When gaseous Co(OH)2 (name: dihydroxocobalt) is calculated with ωB97X-D3(BJ), the Hirshfeld partial charge on cobalt is 0.51 e, the Hirshfeld charge on each OH ligand is -0.26 e, the net Hirshfeld spin population at the Co site is 2.68 and the spin population of each hydroxido ligand (Hirshfeld) is 0.16.
When a nearest-neighbor H_i–O_i pair in c-silicon (charge -1, Cs symmetry, local vibrational mode: the 2nd highest of 5, an asymmetric Si-O-Si stretch) is calculated with PBEsol at r2SCAN's lattice, the harmonic vibrational frequency (64-site supercell, single k-point) is 1006 cm-1.
We ran RPBE//PBE0-D3(BJ) on the gas-phase reaction Ti(N(CH3)2)2Cl2 → Ti(CH3NCH2)Cl2 + HN(CH3)2 (remark: not checked against measurements) and found that its Δ_rH(298 K) is 172.2 kJ/mol.
When MoO2Cl2 adsorbed on a full inhibitor layer of acetylacetone (enol) (bound by Hacac → C5H7O2* + ½ H2; 2.5 per nm²) on clean ruthenium (0001) surface (1.57 nm² supercell) is calculated with transition-state theory on rev-vdW-DF2//r2SCAN+rVV10 (remark: not checked against measurements; with estimated vibrations), the Arrhenius activation energy E_a,des for desorption of the intact molecule, T = 400 °C is 0.64 eV, the log10(k_des/s⁻¹) for molecular desorption at 250 °C is 11.2 and the log10(k_des/s⁻¹) for molecular desorption at 400 °C is 12.6.
We ran scalar-relativistic Hartree-Fock on an isolated pair of neutral Ne and S atoms (lowest electronic state found, relative to the separate atoms) (remark: not checked against measurements) and found that its V(r = 2.4 Å) is 0.405 eV, its V(r = 2.6 Å) is 0.202 eV and its V(r = 2.8 Å) is 0.100 eV.
When gaseous Ga(acac) (name: (acetylacetonato)gallium) is calculated with binary-encounter-Bethe (BEB) theory on Hartree-Fock orbitals with an ωB97M-V threshold (remark: not checked against measurements), the electron-impact total ionization cross section (TICS) at 10 eV is 0.366 Å², the electron-impact total ionization cross section (TICS) at 12 eV is 1.09 Å², the electron-impact total ionization cross section (TICS) at 15 eV is 2.32 Å², the electron-impact total ionization cross section (TICS) at 20 eV is 5.40 Å², the electron-impact total ionization cross section (TICS) at 30 eV is 10.4 Å² and the electron-impact total ionization cross section (TICS) at 50 eV is 15.0 Å².
We ran LDA + Landauer transport on the Mn-doped Σ13 (320)[001] symmetric tilt GB in fcc Cu (solute in place of Cu, solute density per area 4.34 nm⁻²) (remark: the same calculation in r2SCAN missed its lab check on pure metals' clean boundaries; what a magnetic solute adds depends strongly on the functional; may not be converged) and found that its Δγ_GB (specific resistance change from the clean GB) is 0.167 fΩ m², its AR is 0.281 fΩ m², its mean electron reflectivity is 24.7 % and its area-normalized Landauer conductance is 0.8790 ×10¹⁵ S/m².
When Ti-doped tetragonal ZrO2 (P42/nmc) with 12.5% of the cation sites substituted (epitaxially strained to the (111) plane of the polar phase at 0% biaxial strain, in its own lowest-energy orientation, single Zr28Ti4O64 SQS) is calculated with PBEsol (remark: not checked against measurements; the tetragonal cell is distorted, and is tetragonal only on average), the ε_∞ (mean) is 5.70.
We ran ωB97M-V//r2SCAN+rVV10 on tricarbonyl(trimethylenemethane)ruthenium adsorbed on a full inhibitor layer of HCOOH (bound by HCOOH + OH* → CHO2* + H2O; 4.1 per nm²) on a-SiO2 (4.1 OH/nm²) (1.45 nm² supercell) (remark: not checked against measurements; one patch of a glass that a learned potential made; the slab has a lower form) and found that its adsorption energy for molecular (undissociated) adsorption, negative if favourable is -0.57 eV.
When aqueous-phase OH⁻ attack cleaving the Ge–N linkage of the Ge(OH)3-NHGe(OH)3 cluster representing an oxidized germanium nitride surface (explicit solvation by 3 further H2O, 1 mol dm⁻³ etchant, by an associative mechanism) is calculated with ωB97M-V/SMD//B3LYP-D4 (remark: this method missed its lab check), the Gibbs free energy of association of the separated reactants into the reactant complex at 25 °C is -14.0 kJ/mol, the ΔG‡(TS1) vs. separated reactants (Ge–O formation + H transfer, 25 °C) is 5.6 kJ/mol, the free-energy difference at 25 °C (first intermediate, an adduct, minus separated reactants) is -18.5 kJ/mol, the Gibbs free energy of the second transition state (H transfer) relative to the separated reactants at 25 °C is 10.3 kJ/mol, the ΔG(separated reactants → adduct Int2) at 25 °C is -15.6 kJ/mol and the free energy of the third activated complex (H transfer) relative to the sum of the individual reactant free energies at 25 °C is -3.2 kJ/mol.
When a nearest-neighbor N_O–V_O pair in cubic yttrium(III) oxide (Ia-3) (defect charge of +1) is calculated with r²SCAN, the Bader charge of one Y atom 1.8 Å from the defect center is 2.05 e, the average partial charge from Bader analysis of 2 yttrium atoms 3.0 Å away from the defect center is 2.17 e, the average partial charge from Bader analysis of 2 yttrium atoms 3.1 Å away from the defect center is 2.16 e, the Bader charge of one O atom 3.3 Å from the defect center is -1.48 e, the Bader charge of one O atom 3.4 Å from the defect center is -1.48 e and the average partial charge from Bader analysis of 2 oxygen atoms 3.6 Å away from the defect center is -1.45 e.
We ran optB88-vdW//rev-vdW-DF2 on the reaction SiH2SiH2* → 2 SiH2* on Co/Si-terminated CoSi(100) precovered with 12.8 Si per nm² (surface cell area 1.17 nm²) (remark: the same calculation in rev-vdW-DF2 missed its lab check on clean surfaces' barriers) and found that its reverse barrier referenced to the products adsorbed separately is 1.07 eV and its ΔΔE_TS (covered − clean, each vs. gas phase) is 1.68 eV.